Within HSE06, InPSe3S (space group #1) is found to have a calculated band gap Eg of 2.55 eV.

Within r2SCAN, ZrNb2 (space group #139) is found to have a Vzz(Zr) of -7.11 ×10²¹ V/m², a Zr-site field-gradient asymmetry parameter of 0.00, a Zr quadrupolar coupling constant CQ (absolute value) of 30.3 MHz, a highest pure quadrupole resonance frequency of zirconium of 9.08 MHz, a Vzz(Nb) of 5.04 ×10²¹ V/m² and a Nb-site field-gradient asymmetry parameter of 0.00.